| Compound | Symmetry | System | experiment | Theory | Remark | Result |
|---|---|---|---|---|---|---|
| CaEuZr$_2$O$_6$ | #26 | - | - | r2SCAN meta-GGA | - | calculated minimum direct energy gap 0.59 eV |
| Cs$_2$GeI$_2$Br$_2$ | #139 | - | - | HSE06 hybrid DFT | - | calculated minimum direct energy gap 1.76 eV |
| MnO | #119 | - | - | r2SCAN+U | - | calculated minimum direct energy gap 1.07 eV |
| PbFCl-type CaHBr | - | - | - | r2SCAN+rVV10 | - | calculated minimum direct energy gap 4.42 eV |
| TlBaBiSnTe$_5$ | #36 | - | - | HSE06 hybrid DFT | - | calculated minimum direct energy gap 0.31 eV |
| Cs3TlTeS | Pmn21 | - | - | HSE06 hybrid DFT | - | calculated minimum direct energy gap 2.16 eV |
| Cu3MnO4 | C2/m | - | - | r2SCAN+U | - | calculated minimum direct energy gap 0.65 eV |
| CsBaPS$_4$ | #62 | - | - | HSEsol | - | calculated minimum direct energy gap 3.42 eV; crystal density 3.63 g/cm3; energy relative to competing phases -39 meV per atom |
| LuHf$_2$TaO$_8$ | #1 | - | - | HSE06 hybrid DFT | - | calculated minimum direct energy gap 5.30 eV |
| Ti$_2$SiO$_6$ | #21 | - | - | HSE06 hybrid DFT | - | calculated minimum direct energy gap 5.39 eV; crystal density 2.32 g/cm3; energy relative to competing phases 56 meV per atom |
| Lu2Hf6O15 | P1 | no spin | - | r2SCANh | - | calculated minimum direct energy gap 5.82 eV; crystal density 10.34 g/cm3 |
| ZrF$_4$ | #139 | - | ZrF4 (C2/c): density 4.5 g/cm³ | PBE0 | - | calculated minimum direct energy gap 7.74 eV; crystal density 3.93 g/cm3 |
| SbCl$_3$F$_2$ | #79 | - | - | r2SCAN+D4 | - | calculated minimum direct energy gap 2.36 eV |
| Cs$_2$PtP$_2$ | #12 | - | - | HSE06 hybrid DFT | - | calculated minimum direct energy gap 1.70 eV |
| LiGa$_2$BrCl$_6$ | #9 | - | - | r2SCAN+rVV10 | - | calculated minimum direct energy gap 4.67 eV |
| Gd$_4$CO$_4$ | #166 | - | - | r2SCAN meta-GGA | - | calculated minimum direct energy gap 0.55 eV |
| YCuS$_2$ | #14 | - | - | HSE06 hybrid DFT | - | calculated minimum direct energy gap 2.26 eV |
| K3AlO3 | C2/m | - | - | HSE06 hybrid DFT | - | calculated minimum direct energy gap 4.62 eV |
| YbCr(BO3)2 | R-3 | - | - | r2SCAN+U | - | calculated minimum direct energy gap 0.34 eV |
| W3TeSe2S3 | P21 | - | - | HSE06 hybrid DFT | - | calculated minimum direct energy gap 1.73 eV |
| KVO$_2$ | #122 | - | - | r2SCAN+U | - | calculated minimum direct energy gap 0.67 eV |
| PH$_3$S | #160 | - | - | r2SCAN+D4 | - | calculated minimum direct energy gap 3.84 eV |
| SrP$_2$N$_4$ | #182 | - | - | HSE06 hybrid DFT | - | calculated minimum direct energy gap 4.43 eV |
| Na$_2$BaWO$_5$ | #40 | - | - | HSE06 hybrid DFT | - | calculated minimum direct energy gap 4.84 eV |
| LuBiO4 | I-4m2 | - | - | HSE06 hybrid DFT | - | calculated minimum direct energy gap 2.88 eV; crystal density 7.92 g/cm3 |
| Cs5SeI3 | P4/mmm | - | - | HSE06 hybrid DFT | - | calculated minimum direct energy gap 1.44 eV |
| DyGaO3 | Pnma | - | - | HSE06 hybrid DFT | 4f levels left out | calculated minimum direct energy gap 5.79 eV |
| K2Na2O(O2) | P-6m2 | - | - | HSE06 hybrid DFT | - | calculated minimum direct energy gap 3.47 eV; crystal density 2.51 g/cm3 |
| CaLa$_2$CoO$_6$ | #148 | - | - | r2SCAN+U | - | calculated minimum direct energy gap 2.03 eV |
| HoAlO3 | Pnma | - | - | HSE06 hybrid DFT | 4f levels left out | calculated minimum direct energy gap 7.69 eV |
| KGaF$_3$ | #166 | - | - | r2SCAN+rVV10 | - | calculated minimum direct energy gap 4.25 eV |
| Cs$_2$UO$_4$ | #139 | no spin | - | r2SCAN+rVV10 | - | calculated minimum direct energy gap 2.07 eV |